Relaxed structures from a DFT study of Sc at the Σ17 (410)[001] symmetric tilt grain boundary in fcc Cu

They can include metastable forms and reference structures, such as a clean host or a free molecule. Learned potentials proposed many of the starting structures, and made any amorphous part.

A periodic cell (Cu161Sc), relaxed in r2SCAN with the first 27 atoms held:
162
Lattice="5.3635 -7.3714 0 5.3635 7.3714 0 0 0 23.923" pbc="T T T"
Cu 3.576 -4.219 0
Cu 7.151 -4.219 0
Cu 1.788 -2.368 0
Cu 5.363 -2.368 0
Cu 8.939 -2.368 0
Cu 3.576 -0.563 0
Cu 7.151 -0.563 0
Cu 5.363 3.152 0
Cu 5.363 6.808 0
Cu 5.363 -5.794 1.153
Cu 3.576 1.577 1.153
Cu 7.151 1.577 1.153
Cu 1.788 -0.205 1.53
Cu 5.363 -0.205 1.53
Cu 8.939 -0.205 1.53
Cu 3.576 -2.046 1.851
Cu 7.151 -2.046 1.851
Cu 5.363 5.325 1.851
Cu 3.576 -2.046 22.072
Cu 7.151 -2.046 22.072
Cu 5.363 5.325 22.072
Cu 1.788 -0.205 22.393
Cu 5.363 -0.205 22.393
Cu 8.939 -0.205 22.393
Cu 5.363 -5.794 22.77
Cu 3.576 1.577 22.77
Cu 7.151 1.577 22.77
Cu 5.364 -3.661 2.188
Cu 3.576 3.71 2.189
Cu 7.151 3.71 2.19
Cu 1.788 2.007 2.727
Cu 5.364 2.008 2.729
Cu 8.941 2.007 2.727
Cu 5.364 -7.179 3.198
Cu 3.578 0.19 3.199
Cu 7.151 0.19 3.2
Cu 1.791 -1.552 3.605
Cu 5.366 -1.556 3.608
Cu 8.939 -1.552 3.605
Cu 3.579 -3.254 4.017
Cu 7.152 -3.254 4.018
Cu 5.365 4.121 4.018
Cu 5.366 -4.967 4.426
Cu 3.575 2.401 4.424
Cu 7.157 2.402 4.424
Cu 5.366 0.645 4.88
Cu 1.792 0.652 4.88
Cu 8.941 0.652 4.881
Cu 3.581 -1.103 5.343
Cu 7.154 -1.104 5.344
Cu 5.367 6.276 5.335
Cu 5.368 -2.831 5.772
Cu 3.578 4.542 5.762
Cu 7.159 4.542 5.761
Cu 3.579 -4.549 6.175
Cu 7.157 -4.549 6.175
Cu 5.369 2.81 6.158
Cu 5.368 -6.268 6.593
Cu 3.585 1.092 6.591
Cu 7.153 1.091 6.592
Cu 1.794 -0.65 7.039
Cu 8.947 -0.65 7.041
Cu 5.371 -0.662 7.053
Cu 3.581 -2.412 7.515
Cu 7.163 -2.412 7.517
Cu 5.37 4.954 7.476
Cu 5.371 -4.12 7.932
Cu 3.6 3.238 7.915
Cu 7.142 3.237 7.915
Cu 5.371 1.531 8.338
Cu 1.802 1.551 8.326
Cu 8.941 1.551 8.328
Cu 3.579 -0.202 8.731
Cu 7.166 -0.201 8.732
Cu 5.372 7.177 8.723
Cu 1.756 -2.001 9.166
Cu 5.372 -2.021 9.237
Cu 8.991 -2.002 9.173
Cu 3.532 -3.716 9.752
Cu 7.212 -3.716 9.751
Cu 5.373 3.659 9.764
Cu 5.373 -5.315 10.084
Cu 3.612 2.011 10.091
Cu 7.134 2.009 10.091
Cu 5.373 0.143 10.424
Cu 1.778 0.233 10.402
Cu 8.971 0.228 10.404
Cu 3.46 -1.553 10.78
Cu 7.279 -1.552 10.779
Cu 5.381 5.807 10.805
Cu 5.376 -6.779 11.957
Sc 5.371 -3.106 11.958
Cu 3.601 0.525 11.959
Cu 7.146 0.525 11.959
Cu 1.88 2.296 11.96
Cu 5.371 2.342 11.96
Cu 8.868 2.293 11.962
Cu 3.587 4.199 11.954
Cu 7.163 4.192 11.972
Cu 3.463 -1.553 13.143
Cu 7.283 -1.555 13.141
Cu 5.372 5.805 13.114
Cu 5.372 0.146 13.495
Cu 1.776 0.231 13.517
Cu 8.969 0.23 13.515
Cu 5.372 -5.317 13.832
Cu 3.611 2.009 13.829
Cu 7.132 2.009 13.827
Cu 3.533 -3.717 14.17
Cu 7.211 -3.717 14.17
Cu 5.369 3.657 14.156
Cu 5.373 -2.02 14.682
Cu 1.753 -2.003 14.75
Cu 8.989 -2.002 14.752
Cu 3.577 -0.203 15.189
Cu 7.165 -0.202 15.187
Cu 5.37 7.176 15.196
Cu 5.37 1.53 15.585
Cu 1.8 1.55 15.594
Cu 8.941 1.551 15.594
Cu 5.371 -4.122 15.986
Cu 3.598 3.236 16.006
Cu 7.14 3.236 16.005
Cu 3.579 -2.412 16.404
Cu 7.161 -2.412 16.405
Cu 5.369 4.953 16.443
Cu 5.369 -0.662 16.868
Cu 1.792 -0.65 16.88
Cu 8.946 -0.649 16.882
Cu 5.368 -6.269 17.328
Cu 3.583 1.09 17.329
Cu 7.152 1.09 17.329
Cu 3.579 -4.549 17.746
Cu 7.157 -4.549 17.747
Cu 5.369 2.811 17.763
Cu 5.367 -2.832 18.148
Cu 3.577 4.542 18.159
Cu 7.158 4.542 18.159
Cu 3.581 -1.102 18.578
Cu 7.153 -1.102 18.578
Cu 5.368 6.278 18.586
Cu 5.366 0.646 19.04
Cu 1.792 0.651 19.04
Cu 8.94 0.651 19.04
Cu 5.365 -4.968 19.496
Cu 3.576 2.401 19.497
Cu 7.156 2.402 19.498
Cu 3.579 -3.253 19.905
Cu 7.152 -3.253 19.905
Cu 5.365 4.122 19.905
Cu 1.791 -1.551 20.315
Cu 5.365 -1.555 20.312
Cu 8.939 -1.551 20.315
Cu 5.364 -7.179 20.725
Cu 3.578 0.19 20.723
Cu 7.151 0.19 20.723
Cu 1.788 2.007 21.195
Cu 5.365 2.009 21.193
Cu 8.941 2.007 21.195
Cu 5.364 -3.66 21.733
Cu 3.576 3.711 21.732
Cu 7.152 3.711 21.732

A periodic cell (Cu162Sc), relaxed in r2SCAN with the first 27 atoms held:
163
Lattice="5.3635 -7.3714 0 5.3635 7.3714 0 0 0 23.923" pbc="T T T"
Cu 3.576 -4.219 0
Cu 7.151 -4.219 0
Cu 1.788 -2.368 0
Cu 5.363 -2.368 0
Cu 8.939 -2.368 0
Cu 3.576 -0.563 0
Cu 7.151 -0.563 0
Cu 5.363 3.152 0
Cu 5.363 6.808 0
Cu 5.363 -5.794 1.153
Cu 3.576 1.577 1.153
Cu 7.151 1.577 1.153
Cu 1.788 -0.205 1.53
Cu 5.363 -0.205 1.53
Cu 8.939 -0.205 1.53
Cu 3.576 -2.046 1.851
Cu 7.151 -2.046 1.851
Cu 5.363 5.325 1.851
Cu 3.576 -2.046 22.072
Cu 7.151 -2.046 22.072
Cu 5.363 5.325 22.072
Cu 1.788 -0.205 22.393
Cu 5.363 -0.205 22.393
Cu 8.939 -0.205 22.393
Cu 5.363 -5.794 22.77
Cu 3.576 1.577 22.77
Cu 7.151 1.577 22.77
Cu 5.361 -3.66 2.174
Cu 3.578 3.711 2.172
Cu 7.152 3.712 2.176
Cu 1.789 2.014 2.703
Cu 5.367 2.011 2.709
Cu 8.936 2.012 2.712
Cu 5.359 -7.184 3.182
Cu 3.581 0.189 3.179
Cu 7.154 0.191 3.183
Cu 1.788 -1.559 3.591
Cu 5.37 -1.557 3.586
Cu 8.94 -1.56 3.59
Cu 3.576 -3.258 4.003
Cu 7.155 -3.263 3.995
Cu 5.365 4.11 4.002
Cu 5.365 -4.976 4.394
Cu 3.583 2.397 4.395
Cu 7.151 2.401 4.407
Cu 1.79 0.651 4.827
Cu 8.937 0.646 4.853
Cu 5.372 0.654 4.851
Cu 3.588 -1.102 5.293
Cu 7.158 -1.104 5.308
Cu 5.358 6.26 5.303
Cu 5.382 -2.844 5.721
Cu 3.571 4.525 5.733
Cu 7.153 4.535 5.745
Cu 3.585 -4.569 6.137
Cu 7.157 -4.58 6.129
Cu 5.365 2.814 6.155
Cu 5.369 -6.298 6.546
Cu 3.579 1.086 6.55
Cu 7.161 1.093 6.566
Cu 5.375 -0.658 6.986
Cu 8.941 -0.674 7.005
Cu 1.797 -0.632 6.951
Cu 3.614 -2.419 7.412
Cu 7.159 -2.429 7.456
Cu 5.34 4.957 7.453
Cu 5.404 -4.165 7.859
Cu 3.536 3.217 7.887
Cu 7.173 3.243 7.896
Cu 1.788 1.504 8.311
Cu 5.358 1.514 8.276
Cu 8.97 1.496 8.281
Cu 3.599 -0.205 8.691
Cu 7.154 -0.238 8.681
Cu 5.368 7.154 8.692
Cu 1.833 -1.904 8.998
Cu 5.372 -1.993 9.105
Cu 8.906 -2.028 9.193
Cu 3.717 -3.751 9.592
Cu 5.282 3.614 9.596
Cu 7.096 -3.734 9.745
Cu 7.192 1.895 9.973
Cu 5.369 -5.42 10.081
Cu 3.549 2.002 10.074
Cu 8.942 0.125 10.395
Cu 1.821 0.168 10.418
Cu 5.362 0.228 10.384
Cu 5.442 5.791 10.741
Cu 3.648 -1.607 10.773
Cu 7.03 -1.552 10.775
Cu 7.187 4.093 10.874
Cu 5.322 -6.884 11.959
Cu 5.451 -3.216 11.972
Cu 7.191 0.536 11.96
Cu 3.62 0.554 11.957
Cu 1.72 2.225 11.962
Cu 5.525 2.342 11.96
Cu 8.906 2.41 11.961
Sc 3.549 4.225 11.956
Cu 3.632 -1.615 13.142
Cu 7.032 -1.553 13.146
Cu 7.175 4.074 13.051
Cu 5.442 5.786 13.18
Cu 8.941 0.125 13.525
Cu 1.818 0.169 13.501
Cu 5.357 0.222 13.534
Cu 5.367 -5.422 13.839
Cu 3.547 1.998 13.843
Cu 7.188 1.884 13.953
Cu 7.096 -3.737 14.177
Cu 3.713 -3.757 14.327
Cu 5.274 3.611 14.331
Cu 8.904 -2.03 14.728
Cu 5.365 -1.999 14.809
Cu 1.828 -1.908 14.922
Cu 3.594 -0.21 15.227
Cu 7.151 -0.244 15.239
Cu 5.367 7.152 15.228
Cu 1.787 1.502 15.612
Cu 5.353 1.51 15.646
Cu 8.969 1.493 15.642
Cu 3.532 3.213 16.034
Cu 7.169 3.239 16.024
Cu 5.401 -4.168 16.061
Cu 3.611 -2.422 16.507
Cu 7.155 -2.433 16.463
Cu 5.338 4.956 16.471
Cu 5.372 -0.661 16.932
Cu 8.938 -0.675 16.915
Cu 1.795 -0.636 16.97
Cu 5.367 -6.3 17.376
Cu 3.577 1.082 17.372
Cu 7.158 1.089 17.354
Cu 3.584 -4.57 17.784
Cu 7.155 -4.582 17.793
Cu 5.362 2.812 17.767
Cu 5.38 -2.846 18.2
Cu 3.568 4.522 18.188
Cu 7.152 4.532 18.177
Cu 3.588 -1.103 18.629
Cu 7.156 -1.105 18.612
Cu 5.356 6.26 18.619
Cu 1.789 0.648 19.093
Cu 8.936 0.645 19.067
Cu 5.372 0.651 19.069
Cu 5.363 -4.977 19.528
Cu 3.582 2.395 19.526
Cu 7.15 2.399 19.514
Cu 3.576 -3.258 19.92
Cu 7.155 -3.262 19.928
Cu 5.365 4.11 19.92
Cu 1.787 -1.56 20.329
Cu 5.369 -1.557 20.334
Cu 8.938 -1.561 20.331
Cu 5.359 -7.184 20.742
Cu 3.58 0.189 20.744
Cu 7.154 0.19 20.738
Cu 1.789 2.013 21.218
Cu 5.367 2.01 21.212
Cu 8.937 2.011 21.21
Cu 5.362 -3.66 21.748
Cu 3.579 3.711 21.748
Cu 7.152 3.712 21.744

A periodic cell (Cu161Sc), relaxed in r2SCAN with the first 27 atoms held:
162
Lattice="5.3635 -7.3714 0 5.3635 7.3714 0 0 0 23.923" pbc="T T T"
Cu 3.576 -4.219 0
Cu 7.151 -4.219 0
Cu 1.788 -2.368 0
Cu 5.363 -2.368 0
Cu 8.939 -2.368 0
Cu 3.576 -0.563 0
Cu 7.151 -0.563 0
Cu 5.363 3.152 0
Cu 5.363 6.808 0
Cu 5.363 -5.794 1.153
Cu 3.576 1.577 1.153
Cu 7.151 1.577 1.153
Cu 1.788 -0.205 1.53
Cu 5.363 -0.205 1.53
Cu 8.939 -0.205 1.53
Cu 3.576 -2.046 1.851
Cu 7.151 -2.046 1.851
Cu 5.363 5.325 1.851
Cu 3.576 -2.046 22.072
Cu 7.151 -2.046 22.072
Cu 5.363 5.325 22.072
Cu 1.788 -0.205 22.393
Cu 5.363 -0.205 22.393
Cu 8.939 -0.205 22.393
Cu 5.363 -5.794 22.77
Cu 3.576 1.577 22.77
Cu 7.151 1.577 22.77
Cu 5.362 -3.659 2.183
Cu 3.577 3.712 2.182
Cu 7.151 3.713 2.185
Cu 1.789 2.015 2.72
Cu 5.365 2.011 2.724
Cu 8.938 2.012 2.723
Cu 5.364 -7.173 3.193
Cu 3.577 0.198 3.193
Cu 7.153 0.195 3.19
Cu 1.79 -1.544 3.604
Cu 5.366 -1.55 3.599
Cu 8.941 -1.55 3.599
Cu 7.154 -3.25 4.008
Cu 3.574 -3.247 4.011
Cu 5.367 4.124 4.012
Cu 5.361 -4.959 4.417
Cu 3.583 2.411 4.418
Cu 7.154 2.407 4.42
Cu 1.79 0.672 4.867
Cu 5.37 0.653 4.873
Cu 8.94 0.653 4.873
Cu 3.585 -1.086 5.325
Cu 7.156 -1.093 5.324
Cu 5.363 6.286 5.326
Cu 5.366 -2.819 5.75
Cu 3.582 4.552 5.751
Cu 7.156 4.555 5.756
Cu 3.568 -4.546 6.162
Cu 7.155 -4.531 6.16
Cu 5.383 2.824 6.163
Cu 5.355 -6.258 6.579
Cu 3.595 1.113 6.578
Cu 7.158 1.086 6.583
Cu 1.795 -0.615 7.003
Cu 5.374 -0.649 7.051
Cu 8.944 -0.649 7.051
Cu 3.585 -2.393 7.474
Cu 7.159 -2.376 7.479
Cu 5.371 4.978 7.473
Cu 5.336 -4.107 7.896
Cu 7.16 3.243 7.919
Cu 3.619 3.264 7.894
Cu 5.402 1.543 8.329
Cu 8.916 1.544 8.329
Cu 1.795 1.575 8.292
Cu 3.584 -0.166 8.714
Cu 5.375 7.205 8.713
Cu 7.16 -0.215 8.758
Cu 1.799 -1.955 9.077
Cu 5.311 -2.003 9.227
Cu 9.01 -2.002 9.226
Cu 7.163 -3.691 9.581
Cu 3.509 -3.683 9.764
Cu 5.45 3.69 9.76
Cu 5.313 -5.3 10.056
Cu 7.16 1.995 10.127
Cu 3.645 2.072 10.056
Cu 5.357 0.173 10.429
Cu 8.967 0.171 10.429
Cu 1.799 0.334 10.376
Cu 7.159 -1.644 10.783
Cu 3.392 -1.501 10.779
Cu 5.571 5.868 10.779
Cu 5.138 -2.951 11.725
Cu 3.814 4.417 11.702
Cu 5.372 -6.797 11.973
Sc 7.159 -4.735 12.02
Cu 7.161 0.478 11.965
Cu 3.587 0.577 11.972
Cu 5.345 2.349 11.975
Cu 8.976 2.344 11.976
Cu 7.163 4.159 12.044
Cu 7.162 -1.755 13.093
Cu 3.556 -1.583 13.115
Cu 5.392 5.783 13.113
Cu 5.378 0.145 13.497
Cu 8.941 0.147 13.499
Cu 1.795 0.187 13.523
Cu 7.158 1.993 13.805
Cu 5.329 -5.396 13.93
Cu 3.624 1.976 13.93
Cu 3.567 -3.735 14.171
Cu 5.383 3.635 14.174
Cu 7.158 -3.748 14.441
Cu 1.794 -2.038 14.724
Cu 5.361 -2.049 14.718
Cu 8.955 -2.046 14.724
Cu 7.157 -0.263 15.155
Cu 3.593 -0.246 15.195
Cu 5.36 7.125 15.195
Cu 1.795 1.488 15.628
Cu 5.409 1.497 15.609
Cu 8.905 1.499 15.609
Cu 7.156 3.213 16
Cu 5.327 -4.155 16.055
Cu 3.625 3.216 16.055
Cu 3.571 -2.434 16.427
Cu 5.379 4.938 16.429
Cu 7.156 -2.402 16.489
Cu 1.793 -0.684 16.883
Cu 5.371 -0.685 16.88
Cu 8.941 -0.683 16.882
Cu 5.357 -6.308 17.336
Cu 3.591 1.062 17.338
Cu 7.156 1.052 17.344
Cu 3.561 -4.578 17.769
Cu 7.156 -4.572 17.762
Cu 5.387 2.793 17.769
Cu 5.355 -2.847 18.18
Cu 3.59 4.524 18.179
Cu 7.155 4.522 18.169
Cu 3.578 -1.118 18.592
Cu 7.154 -1.113 18.613
Cu 5.368 6.254 18.592
Cu 1.79 0.634 19.039
Cu 5.365 0.628 19.052
Cu 8.943 0.628 19.051
Cu 5.362 -4.986 19.5
Cu 3.581 2.385 19.499
Cu 7.153 2.382 19.51
Cu 3.573 -3.266 19.917
Cu 7.153 -3.267 19.914
Cu 5.368 4.106 19.917
Cu 1.789 -1.561 20.32
Cu 5.362 -1.564 20.325
Cu 8.943 -1.563 20.325
Cu 5.367 -7.188 20.728
Cu 3.573 0.183 20.728
Cu 7.153 0.183 20.737
Cu 1.789 1.999 21.192
Cu 5.363 1.999 21.199
Cu 8.941 2 21.199
Cu 5.365 -3.665 21.737
Cu 3.575 3.706 21.738
Cu 7.151 3.708 21.738

A periodic cell (Cu161Sc), relaxed in r2SCAN with the first 27 atoms held:
162
Lattice="5.3635 -7.3714 0 5.3635 7.3714 0 0 0 23.923" pbc="T T T"
Cu 3.576 -4.219 0
Cu 7.151 -4.219 0
Cu 1.788 -2.368 0
Cu 5.363 -2.368 0
Cu 8.939 -2.368 0
Cu 3.576 -0.563 0
Cu 7.151 -0.563 0
Cu 5.363 3.152 0
Cu 5.363 6.808 0
Cu 5.363 -5.794 1.153
Cu 3.576 1.577 1.153
Cu 7.151 1.577 1.153
Cu 1.788 -0.205 1.53
Cu 5.363 -0.205 1.53
Cu 8.939 -0.205 1.53
Cu 3.576 -2.046 1.851
Cu 7.151 -2.046 1.851
Cu 5.363 5.325 1.851
Cu 3.576 -2.046 22.072
Cu 7.151 -2.046 22.072
Cu 5.363 5.325 22.072
Cu 1.788 -0.205 22.393
Cu 5.363 -0.205 22.393
Cu 8.939 -0.205 22.393
Cu 5.363 -5.794 22.77
Cu 3.576 1.577 22.77
Cu 7.151 1.577 22.77
Cu 5.366 -3.666 2.186
Cu 3.574 3.705 2.187
Cu 7.151 3.705 2.182
Cu 1.788 1.993 2.728
Cu 5.362 2 2.722
Cu 8.941 1.999 2.722
Cu 5.368 -7.193 3.194
Cu 3.573 0.177 3.193
Cu 7.152 0.184 3.191
Cu 1.79 -1.571 3.598
Cu 5.36 -1.566 3.597
Cu 8.947 -1.566 3.598
Cu 3.578 -3.272 4.006
Cu 7.152 -3.271 4.005
Cu 5.365 4.1 4.007
Cu 5.37 -4.994 4.42
Cu 3.573 2.377 4.42
Cu 7.153 2.385 4.415
Cu 1.79 0.613 4.883
Cu 5.359 0.631 4.867
Cu 8.95 0.632 4.867
Cu 3.57 -1.128 5.333
Cu 7.156 -1.126 5.301
Cu 5.376 6.243 5.334
Cu 5.365 -2.859 5.745
Cu 3.585 4.512 5.746
Cu 7.156 4.516 5.753
Cu 3.591 -4.583 6.153
Cu 7.157 -4.594 6.15
Cu 5.358 2.788 6.152
Cu 5.381 -6.319 6.594
Cu 3.569 1.051 6.594
Cu 7.156 1.058 6.562
Cu 5.38 -0.679 7.002
Cu 8.933 -0.679 7.002
Cu 1.796 -0.704 7.087
Cu 7.159 -2.452 7.435
Cu 3.593 -2.452 7.489
Cu 5.362 4.92 7.489
Cu 5.393 -4.176 7.905
Cu 3.562 3.196 7.905
Cu 7.158 3.183 7.868
Cu 5.363 1.515 8.306
Cu 8.953 1.515 8.306
Cu 1.796 1.478 8.363
Cu 3.624 -0.268 8.735
Cu 7.159 -0.222 8.705
Cu 5.333 7.103 8.732
Cu 5.449 -2.037 9.119
Cu 8.873 -2.038 9.119
Cu 1.798 -2.125 9.214
Cu 3.599 -3.736 9.685
Cu 5.357 3.631 9.684
Cu 7.159 -3.762 9.75
Cu 5.355 -5.351 10.102
Cu 3.599 2.019 10.101
Cu 7.162 2.04 10.067
Cu 5.413 0.204 10.384
Cu 8.912 0.198 10.382
Sc 1.794 -0.046 10.703
Cu 3.858 -1.685 10.823
Cu 7.16 -1.618 10.823
Cu 5.103 5.682 10.822
Cu 7.162 4.357 11.742
Cu 5.181 -6.724 12.039
Cu 3.774 0.645 12.036
Cu 7.165 0.581 11.957
Cu 1.795 2.398 11.994
Cu 5.44 2.466 11.953
Cu 8.88 2.469 11.953
Cu 5.4 -3.171 12.219
Cu 3.555 4.2 12.219
Cu 3.504 -1.513 13.102
Cu 7.16 -1.549 13.146
Cu 5.456 5.856 13.098
Cu 1.796 0.313 13.498
Cu 5.44 0.215 13.585
Cu 8.88 0.214 13.59
Cu 7.159 2.055 13.837
Cu 5.338 -5.276 13.867
Cu 3.616 2.095 13.864
Cu 3.544 -3.662 14.178
Cu 7.159 -3.685 14.211
Cu 5.41 3.708 14.178
Cu 5.339 -2 14.701
Cu 8.98 -2 14.7
Cu 1.796 -1.941 14.754
Cu 3.579 -0.157 15.181
Cu 7.158 -0.205 15.247
Cu 5.376 7.213 15.18
Cu 1.794 1.586 15.616
Cu 5.382 1.581 15.614
Cu 8.934 1.581 15.616
Cu 5.358 -4.095 16.023
Cu 3.594 3.276 16.021
Cu 7.158 3.282 16.006
Cu 3.577 -2.377 16.425
Cu 7.158 -2.394 16.422
Cu 5.375 4.995 16.425
Cu 1.793 -0.616 16.887
Cu 5.357 -0.639 16.877
Cu 8.957 -0.639 16.876
Cu 5.364 -6.253 17.335
Cu 3.584 1.118 17.336
Cu 7.156 1.119 17.345
Cu 3.576 -4.525 17.766
Cu 7.156 -4.526 17.765
Cu 5.374 2.846 17.765
Cu 5.364 -2.808 18.166
Cu 3.583 4.563 18.166
Cu 7.155 4.566 18.166
Cu 3.577 -1.081 18.591
Cu 7.155 -1.082 18.58
Cu 5.37 6.29 18.59
Cu 1.79 0.669 19.047
Cu 5.366 0.663 19.042
Cu 8.943 0.663 19.042
Cu 5.365 -4.954 19.503
Cu 3.578 2.416 19.503
Cu 7.154 2.417 19.507
Cu 3.576 -3.239 19.913
Cu 7.154 -3.238 19.911
Cu 5.366 4.131 19.913
Cu 1.789 -1.542 20.321
Cu 5.367 -1.542 20.318
Cu 8.94 -1.542 20.317
Cu 5.364 -7.171 20.727
Cu 3.576 0.2 20.728
Cu 7.153 0.199 20.725
Cu 1.789 2.017 21.201
Cu 5.364 2.013 21.198
Cu 8.941 2.014 21.198
Cu 5.363 -3.657 21.735
Cu 3.577 3.714 21.735
Cu 7.152 3.715 21.739

A periodic cell (Cu161Sc), relaxed in r2SCAN with the first 27 atoms held:
162
Lattice="5.3635 -7.3714 0 5.3635 7.3714 0 0 0 23.923" pbc="T T T"
Cu 3.576 -4.219 0
Cu 7.151 -4.219 0
Cu 1.788 -2.368 0
Cu 5.363 -2.368 0
Cu 8.939 -2.368 0
Cu 3.576 -0.563 0
Cu 7.151 -0.563 0
Cu 5.363 3.152 0
Cu 5.363 6.808 0
Cu 5.363 -5.794 1.153
Cu 3.576 1.577 1.153
Cu 7.151 1.577 1.153
Cu 1.788 -0.205 1.53
Cu 5.363 -0.205 1.53
Cu 8.939 -0.205 1.53
Cu 3.576 -2.046 1.851
Cu 7.151 -2.046 1.851
Cu 5.363 5.325 1.851
Cu 3.576 -2.046 22.072
Cu 7.151 -2.046 22.072
Cu 5.363 5.325 22.072
Cu 1.788 -0.205 22.393
Cu 5.363 -0.205 22.393
Cu 8.939 -0.205 22.393
Cu 5.363 -5.794 22.77
Cu 3.576 1.577 22.77
Cu 7.151 1.577 22.77
Cu 5.365 -3.662 2.186
Cu 3.574 3.709 2.187
Cu 7.153 3.709 2.186
Cu 1.791 2.007 2.724
Cu 5.364 2.004 2.721
Cu 8.938 2.008 2.724
Cu 5.365 -7.178 3.193
Cu 3.58 0.185 3.198
Cu 7.149 0.185 3.197
Cu 1.793 -1.554 3.603
Cu 5.365 -1.562 3.607
Cu 8.94 -1.554 3.602
Cu 3.577 -3.257 4.015
Cu 7.154 -3.257 4.014
Cu 5.366 4.109 4.001
Cu 5.366 -4.969 4.421
Cu 3.585 2.393 4.422
Cu 7.148 2.393 4.423
Cu 1.8 0.648 4.87
Cu 5.367 0.637 4.877
Cu 8.935 0.649 4.868
Cu 3.585 -1.111 5.344
Cu 7.152 -1.11 5.342
Cu 5.368 6.269 5.317
Cu 3.595 4.537 5.746
Cu 7.141 4.537 5.746
Cu 5.37 -2.838 5.777
Cu 3.56 -4.562 6.158
Cu 7.179 -4.563 6.158
Cu 5.369 2.8 6.162
Cu 5.369 -6.292 6.561
Cu 3.592 1.076 6.601
Cu 7.148 1.078 6.601
Cu 1.797 -0.631 7.031
Cu 8.944 -0.629 7.03
Cu 5.373 -0.688 7.071
Cu 3.543 -2.436 7.5
Cu 7.202 -2.435 7.497
Cu 5.371 4.978 7.46
Cu 5.373 -4.169 7.862
Cu 3.637 3.231 7.919
Cu 7.106 3.231 7.921
Cu 5.371 1.485 8.345
Cu 1.803 1.588 8.33
Cu 8.939 1.588 8.33
Cu 5.374 7.232 8.723
Cu 3.557 -0.205 8.775
Cu 7.188 -0.203 8.776
Cu 1.734 -1.965 9.143
Cu 9.013 -1.959 9.138
Sc 5.375 -2.139 9.471
Cu 3.361 -3.749 9.817
Cu 7.391 -3.747 9.813
Cu 5.369 3.675 9.779
Cu 5.377 -5.155 10.135
Cu 3.674 1.959 10.103
Cu 7.069 1.964 10.105
Cu 1.754 0.298 10.405
Cu 8.994 0.304 10.406
Cu 5.372 0.195 10.531
Cu 5.372 5.834 10.809
Cu 3.287 -1.582 10.897
Cu 7.47 -1.582 10.896
Cu 5.374 -6.758 11.963
Cu 7.195 0.55 11.988
Cu 3.547 0.551 11.99
Cu 1.818 2.389 11.99
Cu 5.37 2.352 12.001
Cu 8.925 2.386 11.991
Cu 3.643 4.185 12.129
Cu 7.101 4.183 12.12
Cu 5.367 -3.2 12.194
Cu 5.373 5.82 13.123
Cu 3.616 -1.582 13.163
Cu 7.124 -1.583 13.16
Cu 1.781 0.204 13.52
Cu 5.37 0.201 13.5
Cu 8.962 0.202 13.516
Cu 3.585 2.034 13.842
Cu 7.156 2.032 13.842
Cu 5.371 -5.341 13.86
Cu 3.579 -3.72 14.204
Cu 7.159 -3.721 14.204
Cu 5.372 3.667 14.181
Cu 1.793 -2.007 14.712
Cu 8.947 -2.009 14.709
Cu 5.371 -2.011 14.755
Cu 3.583 -0.192 15.192
Cu 7.157 -0.193 15.19
Cu 5.369 7.171 15.2
Cu 1.797 1.543 15.606
Cu 5.369 1.544 15.594
Cu 8.942 1.542 15.604
Cu 5.369 -4.128 16.019
Cu 3.586 3.247 16.008
Cu 7.152 3.247 16.008
Cu 3.574 -2.405 16.425
Cu 7.165 -2.406 16.425
Cu 5.369 4.965 16.421
Cu 1.793 -0.656 16.877
Cu 5.368 -0.651 16.883
Cu 8.943 -0.656 16.875
Cu 5.368 -6.277 17.335
Cu 3.581 1.095 17.335
Cu 7.154 1.095 17.335
Cu 3.578 -4.548 17.758
Cu 7.157 -4.548 17.758
Cu 5.368 2.82 17.757
Cu 5.366 -2.826 18.16
Cu 3.582 4.543 18.162
Cu 7.152 4.544 18.161
Cu 3.578 -1.097 18.587
Cu 7.155 -1.098 18.586
Cu 5.366 6.274 18.585
Cu 8.942 0.65 19.04
Cu 1.79 0.65 19.041
Cu 5.366 0.65 19.044
Cu 5.365 -4.967 19.5
Cu 3.577 2.403 19.5
Cu 7.153 2.403 19.498
Cu 3.576 -3.251 19.908
Cu 7.152 -3.251 19.909
Cu 5.365 4.12 19.908
Cu 1.788 -1.551 20.317
Cu 5.364 -1.551 20.317
Cu 8.941 -1.552 20.316
Cu 5.364 -7.179 20.726
Cu 3.576 0.193 20.725
Cu 7.153 0.193 20.725
Cu 1.789 2.007 21.195
Cu 5.364 2.009 21.196
Cu 8.939 2.008 21.195
Cu 5.364 -3.66 21.735
Cu 3.576 3.711 21.734
Cu 7.152 3.711 21.733
